First-principles data

According to DFT-HSE06, the Li–Cu complex (Li_i–Cu_Zn) in wurtzite ZnO (space group P6_3mc) (in its lowest form at each charge) (remark: not checked against measurements) has a variation in defect formation energy with Fermi level at the top of the valence band, charge state +1, isotropic volume change of -1.5% of 75 meV, a variation in defect formation energy with Fermi level at the top of the valence band, charge state +1, isotropic volume change of +1.5% of -77 meV, an E_form(ε_biax = -2%) − E_form(ε_biax = 0), (001) plane, q = +1, E_F = E_V of 115 meV, an E_form(ε_biax = +2%) − E_form(ε_biax = 0), (001) plane, q = +1, E_F = E_V of -118 meV, a strain-induced shift in formation energy for the lowest-energy defect orientation, uniaxial stress along [100], -1% strain, q = +1, E_F = E_VBM of 19 meV and a strain-induced shift in formation energy for the lowest-energy defect orientation, uniaxial stress along [100], +1% strain, q = +1, E_F = E_VBM of -21 meV.
At the DFT-r2SCAN level, Ru-Si divacancy in Ru2Si (space group Pnma) (remark: this method missed its lab check on diffusion in compounds; its lowest form is 2 × Ru vacancy plus Ru on Si's site; a lower path may exist; uses lower magnetic states in which it wasn't relaxed) shows a saddle-point energy relative to the unreconstructed defect, along b of 1.55 eV, an activation energy for migration along [001] of 2.18 eV, a defect formation energy plus migration barrier along the c axis, stoichiometric crystal at 300 °C of 5.61 eV, a migration energy along c, referenced to the lowest-energy metastable state on the migration path of 1.78 eV and a saddle-point energy relative to the unreconstructed defect, along c of 1.64 eV.
At the HISS level, a Ga vacancy near the interface of Al2O3 on GaN(0001) (4.2 Å into the GaN from interface 2, the N face, (000-1), of GaN against Al2O3, at a site bonded to 4 N) (remark: one site in one model; the defect moves or rebonds away from this site; includes a wider rearrangement of the stack; not converged with the cell's size; a broken-symmetry spin state; the same calculation in HSE06 missed its lab check) shows a U_eff (q = +2) of -0.53 eV and a U_eff (q = +1) of 0.25 eV.
According to harmonic transition-state theory on optB88-vdW//rev-vdW-DF2, the reaction Ni(acac)* → Ni* + acac* on Al/Ni-terminated NiAl(110) precovered with 6.4 O per nm² (0.94 nm² cell, acac: acetylacetonate) (remark: the same calculation in rev-vdW-DF2 missed its lab check on clean surfaces' barriers; the saddle has no imaginary mode on a rigid slab; the search may have missed a lower arrangement of the layer) has a base-10 logarithm of the per-site reverse rate constant in s⁻¹ at 300 °C and unit coverages of 9.6.
At the PBE0-D3(BJ)//ωB97X-D3(BJ) level, the NCO⁺ + Hf(NCO) + 2e⁻ fragmentation channel of gas-phase Hf(NCO)2 under electron impact (remark: not checked against measurements) shows a reaction threshold energy from thermochemistry at 0 K of 17.09 eV.
At the ωB97M-V/SMD//B3LYP-D4 with no outer waters level, the aqueous conversion of [ZnI(H2O)5]⁺ (octahedral, singlet) to [ZnI(H2O)4]⁺ (trigonal bipyramidal, singlet) (balanced by liquid water) (remark: not checked against measurements) shows a ΔG° at 25 °C of -1.6 kJ mol⁻¹.
According to DFT-HSE06, the N–Li complex (N_O–Li_Zn) in InGaZnO4 (space group P2/m) (Ga and Zn ordered in rows, charge +3, spin 1/2, on the O site with 2 Ga and 2 Zn at a mean 1.99 Å, about C1 symmetry, nucleus: Ga with 5 O at 1.86 to 2.12 Å, 3.25 Å from the atom with the most spin) has a ⁶⁹Ga quadrupole coupling constant of 41.8 MHz, a η_Q of 0.40, a Voronoi spin population of the atom of 0.006 electrons, a l = 0 projected spin population in the atom's PAW sphere of 0.002 electrons, an integrated p spin density inside the atomic PAW sphere of 0.003 electrons and an atomic d spin population ρ_d (PAW sphere) of 0.001 electrons.
At the r²SCAN on r²SCAN+rVV10 geometries level, an O atom (in C4H10AlO4; bonded to H and O) of the adsorbed product of the step O-AlMe(OiPr)* + O3 → O-AlMe(OCMe2-OOOH)* (earlier: AlMe2(OiPr) monomer binds at O-H and loses Me as CH4) on silanol-terminated SiO2 (α-cristobalite, (101) face) with 4.9 single ≡Si–OH sites per nm² (coverage 0.61 per nm²) (remark: the product may have lower forms; less sure, as electrons probably drifted into a level that the hole pulls down) shows a q_Bader(O) with the core hole (hole charge included) of -0.39 e and an adsorbate's uptake of Bader electrons in response to core ionisation (overstates the charge transfer) of 0.08.
According to rev-vdW-DF2//r²SCAN+rVV10, the reaction MoF6 → MoF5* + F* on clean TiN(100) surface (1.16 nm² cell) (remark: r2SCAN+rVV10 missed its lab check on barriers; a structure isn't fully relaxed; the path was followed in a higher electronic state) has a reaction barrier from the adsorbed state of 0.43 eV and a transition-state energy relative to the separated reactants of -3.62 eV.
According to rev-vdW-DF2, an α-In2Se3 bilayer with inward-facing fourfold-coordinated sides along the AcBbA BcCaB → AcBbA CaAbC sliding path (at -1% biaxial strain, sites lettered from the bottom, anions in capitals) (remark: not checked against measurements; a layer's own planes slip at some shifts, so it may keep its form only by symmetry; sensitive to the choice of valence shells) has an interlayer binding energy of 15.80 meV Å⁻² and a theoretical shear strength for interlayer slip of 294 MPa.
According to LAK on r²SCAN geometries, F-43m GaAs containing 3.4×10²⁰ cm⁻³ of N_As defects (1.56% of As sites) (periodic array of neutral dopants, at the undoped r2SCAN lattice, no spin-orbit coupling) (remark: not checked against measurements) has a conduction band velocity normalized to the undoped band's at the level one electron per dopant would reach (corrected for the dopant array's band folding) of 0.96, a retained spectral weight (unfolded conduction band, at the level for 1 electron/dopant) of 95 %, a contribution of nitrogen orbitals to the conduction band at the hypothetical Fermi surface for one electron per dopant of 2.1 % and a wavefunction weight of the undoped conduction band on the replaced atom, at the nominal Fermi level for one electron per impurity atom of 0.6 %.
At the rev-vdW-DF2 level, the MoSi2(10-11) surface reaction SiH2F2* → SiH2F* + F* (hexagonal crystal structure, Si-terminated slab) shows a length of the breaking F-Si bond in the transition state of 1.88 Å, a transition-state imaginary-mode wavenumber with immobile slab atoms, sign dropped of 169 cm^-1, a Bader charge on the adsorbate in the transition state (net) of -0.37 e and a ZPE(TS) − ZPE(reactant state) of -0.03 eV.
According to r²SCAN+rVV10, wurtzite AlN containing 20.8 at.% boron relative to total cations (stress-free, one quasi-random Al38B10N48 cell, single domain) (remark: not checked against measurements) has a piezoelectric coefficient e33 of 0.97 C m⁻², a piezoelectric coefficient e31 of -0.36 C m⁻², a piezoelectric coefficient e15 of -0.12 C m⁻² and an effective piezoelectric stress coefficient e31,f of a clamped film of -0.66 C m⁻².
According to a collision-limit estimate on r²SCAN-D4//PBE0-D3(BJ), the gas-phase reaction SbCl3(NH3) → SbCl3 + NH3 (remark: not checked against measurements) has a log10 of the upper-bound first-order rate constant (s⁻¹) in the high-pressure limit at 200 °C of 11.8 and a log10 of the upper-bound first-order rate constant (s⁻¹) in the high-pressure limit at 300 °C of 12.6.
According to transition-state theory with Eckart tunneling on PW6B95-D3(BJ)//ωB97X-D3(BJ), the gas-phase reaction MoF6 + H2O2 → Mo(OOH)F5 + HF (remark: the same calculation in ωB97M-V missed its lab check on rates) has a log10 rate constant (cm3 molecule-1 s-1, 100 °C, high-P limit) of -21.8, a log10 rate constant (cm3 molecule-1 s-1, 200 °C, high-P limit) of -20.1, a log10 rate constant (cm3 molecule-1 s-1, 300 °C, high-P limit) of -19.0 and a log10 rate constant (cm3 molecule-1 s-1, 400 °C, high-P limit) of -18.2.
At the r²SCAN+rVV10 level, the reaction C3H8(g) → CH(CH3)2* + H* (dissociative adsorption) at two neighbouring top atoms (bare C and bare C) on 4H-SiC(000-1) that is otherwise covered with H (0.98 nm² cell) shows a ZPE correction to the activation barrier, relative to the adsorbed state of -0.17 eV, a zero-point correction to E_TS, with the separated reactants as the zero of energy of -0.15 eV, a ΔZPE_ads before reaction of 0.02 eV and a ZPE(product) − ZPE(separated reactants) of 0.11 eV.
At the r²SCAN+rVV10 level, the band of the umbrella of SiH3 bonded to Si (one mode per cell) at the reacting site after the step Si2H6(g) → Si2H5* + H* (at neighbouring atoms of two dimers in one row (bare Ge and bare Ge)) on clean, 2×1-reconstructed (001) face of germanium (2.6 nm² cell) (remark: not checked against measurements; this method's intensities are noisy on Si and Ge, and weak ones by twofold or more; the product may have lower forms) shows an integrated IR absorption intensity per cell, polarised along the surface normal of 0.6 km/mol.
At the ωB97M-V//ωB97X-D3(BJ) level, the gas-phase dissociative ionization e⁻ + GaMe3(NHMe2) → GaMe2(NHMe2)⁺ + CH3 + 2 e⁻ (remark: not checked against measurements) shows a reaction threshold energy from thermochemistry at 0 K of 8.09 eV.
At the RPBE level, an ordered alloy with carbon at a site fraction x = 1/8 on the indium sublattice of InP (space group F-43m) (neutral In7CP8 cell of symmetry F-43m) shows an average cell edge a reduced to the host unit cell of 5.842 Å.
At the r²SCAN+rVV10 level, an N atom (bonded to 2 C and Ti, and to Ru of the surface; one of 2 alike) of intact adsorbed Ti(NMe2)4 on O-precovered Ru(0001) (0.25 ML, hcp sites, 2×2) (coverage 0.99 per nm²) shows a shortest N–C bond length of 1.46 Å, a largest bond length d(N–C) of 1.47 Å, an interatomic distance between bonded N and Ti atoms of 2.15 Å, an adsorbate–surface N–Ru bond length of 2.22 Å and a vertical distance above the highest heavy atom of the adsorbate-free surface of 1.2 Å.
According to optB88-vdW//rev-vdW-DF2, the bond scission CH3OH(a) → CH2OH(a) + H(a) on Mo(110) with an ethylbenzene adlayer of 1.7 molecules/nm² (1.75 nm² cell, PhEt: ethylbenzene) (remark: the same calculation in rev-vdW-DF2 missed its lab check on clean surfaces' barriers; the search may have missed a lower arrangement of the layer; any barrier to entering the layer is left out) has an E_a,app (from the gas-phase reactant) of 0.04 eV.
At the CCSD(T)//ωB97X-D3(BJ) level, dissociative electron attachment to gas-phase ZrF2Cl2 yielding Cl⁻ and ZrF2Cl (remark: not checked against measurements) shows a reaction threshold energy from thermochemistry at 0 K of 1.48 eV.
At the transition-state theory on rev-vdW-DF2//r²SCAN+rVV10 (no better than guessing on published processes) level, the initial uptake of tricarbonyl(cycloheptatriene)molybdenum after the inhibitor butanal (100 Pa; a full layer wherever it stays) on clean TiN(100) versus amorphous Al2O3 with a surface OH density of 7.2 per nm² (precursor at 10 Pa) (remark: this method missed its lab check on sticking probabilities; first steps on ideal surfaces, not a film's selectivity; one patch of a glass that a learned potential made; the slab has a lower form; this approach missed its lab check on selectivity; uptake on Al2O3 is rough; uptake on TiN(100) may be too low) shows a decimal log of the ratio of uptake rates on TiN(100) and on Al2O3 at 350 °C of -19.6.
According to RPBE on rev-vdW-DF2 geometries, single Cd atom on free-standing ML 1H-TaS2 with one empty S column (remark: the same calculation in r2SCAN+rVV10 missed its lab check) has an E_sheet + E_free atom − E_sheet+atom at the most stable site of 0.79 eV, a transition-state energy relative to the isolated atom, for passage through the sheet of 1.99 eV, an energy of the lowest-energy site referenced to the adatom on the pristine sheet of -0.78 eV and an energy at the top of the pass-through path measured from the adatom state on the pristine monolayer of 2.00 eV.
At the DFT-r2SCAN level, a free-standing (100) nanofilm (thickness 0.62 nm) of Au (space group Fm-3m) (3 atomic layers) (remark: not checked against measurements) shows an energy per atom relative to the bulk crystal at 0 K of 0.378 eV per atom and an energy relative to bulk, normalised to the nominal surface area (T = 0 K) of 1.07 J m⁻².
At the B2GP-PLYP-D3(BJ)//ωB97X-D3(BJ) level, the gas-phase dissociative electron attachment e⁻ + TeS2 → TeS + S⁻ (remark: not checked against measurements) shows a reaction threshold energy from thermochemistry at 0 K of 0.54 eV.
According to RPBE//rev-vdW-DF2, Al(CH3CH(CH2)CH3)3Br* → Al(CH3CH(CH2)CH3)2Br* + CH3CH(CH2)CH3* on the Al-terminated Al3Ti(110) surface (remark: only an estimate, as no saddle converged) has an energy barrier for the surface reaction from the adsorbed initial state of 0.64 eV.
At the DFT-r2SCAN level, hydrogen-occupied oxygen vacancy (one H) in a-In-Ga-Zn-O, metal atomic ratio In:Ga:Zn = 3:1:2 (charge -1, with H bonded to Zn at 1.65 Å, Zn at 1.87 Å, and 2.39 Å from the nearest O) (remark: a learned potential made the glass; this method's wavenumbers just missed their lab check) shows a highest harmonic vibrational frequency of H of 1503 cm^-1 and a H Bader charge of -0.48 e.
According to DFT-r2SCAN, one added water molecule (whole or as two hydroxyls) in amorphous In-Ga oxide (In:Ga = 1:2) (at a site beside a void where it rests at charge 0 as two hydroxyls, with O bonded to Ga at 1.97 Å, In at 2.20 Å, In at 2.64 Å, and O bonded to Ga at 1.90 Å, Ga at 1.97 Å) (remark: a learned potential made the glass; not checked against measurements, and a related check on crystals missed; one site in one model) has an energy of the hydroxyl pair with respect to the undissociated molecule of -1.33 eV.
According to DFT (LDA), wurtzite Al0.67Sc0.33N containing 8.33 at.% yttrium relative to total cations (stress-free, one quasi-random Al28Sc16Y4N48 cell, uniform polarization reversal through the layered hexagonal structure) (remark: the same calculation in r2SCAN+rVV10 missed its lab check; real films switch at far lower fields) has an intrinsic coercive field from max. dE/dP along the path, forward switching of 8.5 MV/cm and an intrinsic coercive field from the maximum slope of the switching path, backward of 8.3 MV/cm.
At the rev-vdW-DF2 level, substitutional Sn (Ru site, 4.2 Å deep) in Ru/Si-terminated RuSi(110) (CsCl prototype) shows a h_Sn above the clean-surface top atomic plane of -4.15 Å, a distance of Sn from the ideal lattice position of 0.09 Å, a Sn–Si NN distance of 2.68 Å, a Sn–Ru NN distance of 2.82 Å, a net Bader charge of Sn of 0.45 e and a maximum relaxation distance of any host atom of 0.28 Å.
At the CCSD(T)//ωB97X-D3(BJ) level, the gas-phase dissociative ionization e⁻ + AlF3(NCMe) → AlF2(NCMe)⁺ + F + 2 e⁻ (NCMe: acetonitrile) (remark: not checked against measurements) shows a reaction threshold energy from thermochemistry at 0 K of 13.04 eV.